First-principles data

C5 Hf6 N2 Ti1 (Cm), neutral vacant nitrogen site (next to 6 Hf), 42-atom simulation cell by DFT-r2SCAN → average outward breathing displacement of the defect's nearest neighbours 0.073 Å, max. displacement of host atoms 0.086 Å
Mo1 V5 (P-3m1), neutral vacant molybdenum site, 36-atom simulation cell by DFT-r2SCAN → average outward breathing displacement of the defect's nearest neighbours -0.138 Å, max. displacement of host atoms 0.167 Å